DFT results

With RPBE//r2SCAN+rVV10, we obtain for the etch reaction AlF3(s) + HBr(g) → AlF2Br(g) + HF(g) of bulk solid AlF3 (R-3c) (remark: only r2SCAN+rVV10 has a lab check's verdict) a ΔE_rxn per atom removed (overall reaction) of 2.00 eV.

With HSE06-D3(BJ)//r2SCAN+rVV10, we obtain for the etch reaction NiCl2(s) + N2H4(g) → NiCl2(N2H4)(g) of bulk NiCl2 (R-3m) (remark: only r2SCAN+rVV10 has a lab check's verdict) a ΔE_rxn per atom removed (overall reaction) of 1.26 eV.

With RPBE//r2SCAN+rVV10, we obtain for the reaction Al* + 3 F* + SiI4(g) → Al vacancy + AlF2I(g) + SiFI3(g) at a top Al atom (originally bonded to 2 O and 2 F) on a-Al2O3 with 7.2 F/nm² (cell area 1.11 nm²) (remark: r2SCAN+rVV10 missed its lab check on which materials etch; one patch of a glass that a learned potential made; the surface is metastable, as it has a lower form) a ΔE_rxn per atom removed (overall reaction) of 1.54 eV.

Calculations on the etch reaction FeCl2(s) + H2(g) → FeHCl(g) + HCl(g) of bulk solid FeCl2 (C2/m) with RPBE//r2SCAN+rVV10 (remark: only r2SCAN+rVV10 has a lab check's verdict) yield a ΔE_rxn per atom removed (overall reaction) of 2.34 eV.

With RPBE//r2SCAN+rVV10, we obtain for the reaction Zr* + 4 F* + 2 CH3OH(g) → Zr vacancy + ZrF2(OCH3)2(g) + 2 HF(g) at a top Zr atom (originally bonded to 6 F) on β-ZrF4 (100) surface (cell area 1.54 nm²) (remark: r2SCAN+rVV10 missed its lab check on which materials etch) a ΔE_rxn per atom removed (overall reaction) of 1.57 eV.

Calculations on the reaction Hf* + 4 F* + Al(CH3)3(g) → Hf vacancy + HfF3(CH3)(g) + AlF(CH3)2(g) at a top Hf atom (originally bonded to 6 F) on HfF4(100) (1.52 nm² cell) with HSE06-D3(BJ)//r2SCAN+rVV10 (remark: r2SCAN+rVV10 missed its lab check on which materials etch) yield a ΔE_rxn per atom removed (overall reaction) of 3.34 eV.

With RPBE//r2SCAN+rVV10, we obtain for the reaction Ga* + 3 F* + 2 CH3OH(g) → Ga vacancy + GaF(OCH3)2(g) + 2 HF(g) at a top Ga atom (originally bonded to 5 F) on GaF3(01-12) at its fivefold site (cell area 2.01 nm²) (remark: r2SCAN+rVV10 missed its lab check on which materials etch) a ΔE_rxn per atom removed (overall reaction) of 2.85 eV.

Calculations on the reaction La* + 3 F* + Si(CH3)3(OCH3)(g) → La vacancy + LaF2(OCH3)(g) + SiF(CH3)3(g) at a top La atom (originally bonded to 9 F) on LaF3 surface with (0001) orientation (cell area 1.33 nm²) with r2SCAN+rVV10 (remark: this method missed its lab check on which materials etch) yield a ΔE_rxn per atom removed (overall reaction) of 6.39 eV.

With HSE06-D3(BJ)//r2SCAN+rVV10, we obtain for the reaction Mg* + 2 H(Me2amd)(g) → Mg vacancy holding 2 H + Mg(Me2amd)2(g) (Me2amd = N,N'-dimethylacetamidinate) at a top Mg atom (originally bonded to 5 O) on clean MgO(100) surface (cell area 1.41 nm²) (remark: r2SCAN+rVV10 missed its lab check on which materials etch) a ΔE_rxn per atom removed (overall reaction) of 1.88 eV.

With RPBE//r2SCAN+rVV10, we obtain for the reaction Hf* + 4 Cl* + NMe3(g) → Hf vacancy + HfCl4(NMe3)(g) at a top Hf atom (originally bonded to 4 O and 3 Cl) on chlorinated m-HfO2(-111), Cl areal density 9.2 × 10¹⁴ cm⁻² (cell area 1.31 nm²) (remark: not checked against measurements; includes the strain of a crowded layer; may include a rearrangement of the surface) a ΔE_rxn per atom removed (overall reaction) of -2.79 eV.

Calculations on the reaction Mg* + 2 Cl* + DME(g) → Mg vacancy + MgCl2(DME)(g) (DME = 1,2-dimethoxyethane) at a top Mg atom (originally bonded to 5 Cl) on MgCl2(10-14) (1.56 nm² cell) with ωB97M-V//r2SCAN+rVV10 (remark: not checked against measurements) yield a ΔE_rxn per atom removed (overall reaction) of 1.51 eV.

Calculations on the etch reaction Ru(s) + 2 HCOOH(g) → Ru(HCOO)2(g) + H2(g) of bulk ruthenium (P63/mmc) with rev-vdW-DF2//r2SCAN+rVV10 (remark: only r2SCAN+rVV10 has a lab check's verdict) yield a ΔE_rxn per atom removed (overall reaction) of 3.77 eV.

Calculations on the reaction Co* + 2 Cl* + pyridine(g) → Co vacancy + CoCl2(py)(g) (py = pyridine) at a top Co atom (originally bonded to 5 Cl) on CoCl2 surface with (10-14) orientation (cell area 1.49 nm²) with r2SCAN+rVV10 (remark: not checked against measurements) yield a ΔE_rxn per atom removed (overall reaction) of 1.43 eV.

Calculations on the reaction Al* + 3 F* + 3 HCl(g) → Al vacancy + AlCl3(g) + 3 HF(g) at a top Al atom (originally bonded to 4 F and 2 O) on amorphous AlOF (a-AlOF) (rebuilt surface geometry, in-plane cell area 1.39 nm²) with rev-vdW-DF2//r2SCAN+rVV10 (remark: r2SCAN+rVV10 missed its lab check on which materials etch; one site of one small amorphous model) yield a ΔE_rxn per atom removed (overall reaction) of 5.39 eV.

Calculations on the reaction Sn* + 4 F* + CH4(g) → Sn vacancy + SnF3(CH3)(g) + HF(g) at a top Sn atom (originally bonded to 5 O and 1 F) on fluorinated (110)-oriented rutile SnO2 with a surface fluorine concentration of 9.3 atoms nm⁻² (cell area 1.29 nm²) with RPBE//r2SCAN+rVV10 (remark: r2SCAN+rVV10 missed its lab check on which materials etch; sensitive to the slab's thickness) yield a ΔE_rxn per atom removed (overall reaction) of 2.94 eV.

With ωB97M-V//r2SCAN+rVV10, we obtain for the reaction Ca* + 2 H(Me2amd)(g) → Ca vacancy holding 2 H + Ca(Me2amd)2(g) (Me2amd = N,N'-dimethylacetamidinate) at a top Ca atom (originally bonded to 5 O) on clean CaO(100) surface (cell area 1.37 nm²) (remark: r2SCAN+rVV10 missed its lab check on which materials etch) a ΔE_rxn per atom removed (overall reaction) of 1.37 eV.

Calculations on the etch reaction 1/2 Y2O3(s) + 3 HCOOH(g) → Y(HCOO)3(g) + 1.5 H2O(g) of bulk solid Y2O3 (Ia-3) with RPBE//r2SCAN+rVV10 (remark: only r2SCAN+rVV10 has a lab check's verdict) yield a ΔE_rxn per atom removed (overall reaction) of -0.11 eV.

Calculations on the reaction Y* + 3 F* + 2 SiH4(g) → Y vacancy + YH2F(g) + 2 SiH3F(g) at a top Y atom (originally bonded to 8 F) on YF3 surface with (010) orientation (cell area 1.66 nm²) with RPBE//r2SCAN+rVV10 (remark: r2SCAN+rVV10 missed its lab check on which materials etch) yield a ΔE_rxn per atom removed (overall reaction) of 6.22 eV.

With HSE06-D3(BJ)//r2SCAN+rVV10, we obtain for the reaction In* + 3 HCl(g) + 2 PMe3(g) → In vacancy holding 3 H + InCl3(PMe3)2(g) at a top In atom (originally bonded to 5 O) on adsorbate-free In2O3(111) (bixbyite) (cell area 1.78 nm²) (remark: not checked against measurements) a ΔE_rxn per atom removed (overall reaction) of -4.09 eV.

Calculations on the etch reaction ZnF2(s) + HCOOH(g) → ZnF(HCOO)(g) + HF(g) of bulk ZnF2 (P42/mnm) with ωB97M-V//r2SCAN+rVV10 (remark: only r2SCAN+rVV10 has a lab check's verdict) yield a ΔE_rxn per atom removed (overall reaction) of 2.54 eV.

Calculations on the reaction Sc* + 3 F* + 2 Al(CH3)3(g) → Sc vacancy + ScF(CH3)2(g) + 2 AlF(CH3)2(g) at a top Sc atom (originally bonded to 5 F) on ScF3(100) at its fivefold site (cell area 1.62 nm²) with ωB97M-V//r2SCAN+rVV10 (remark: r2SCAN+rVV10 missed its lab check on which materials etch; the vacancy's form may be peculiar to r2SCAN+rVV10) yield a ΔE_rxn per atom removed (overall reaction) of 6.44 eV.

Calculations on the reaction Zn* + 2 F* + H2O(g) → Zn vacancy + ZnF(OH)(g) + HF(g) at a top Zn atom (originally bonded to 4 F and 1 O) on fluorinated wurtzite ZnO(10-10) with 11.9 F/nm² (cell area 1.34 nm²) with HSE06-D3(BJ)//r2SCAN+rVV10 (remark: r2SCAN+rVV10 missed its lab check on which materials etch; the surface is metastable, as it has a lower form) yield a ΔE_rxn per atom removed (overall reaction) of 2.87 eV.

With HSE06-D3(BJ)//r2SCAN+rVV10, we obtain for the etch reaction ZnCl2(s) + HCOOH(g) → ZnCl(HCOO)(g) + HCl(g) of bulk ZnCl2 (Pna21) (remark: only r2SCAN+rVV10 has a lab check's verdict) a ΔE_rxn per atom removed (overall reaction) of 2.14 eV.

Calculations on the etch reaction MgF2(s) + 2 NH3(g) → MgF2(NH3)2(g) of bulk solid MgF2 (P42/mnm) with rev-vdW-DF2//r2SCAN+rVV10 (remark: only r2SCAN+rVV10 has a lab check's verdict) yield a ΔE_rxn per atom removed (overall reaction) of 1.73 eV.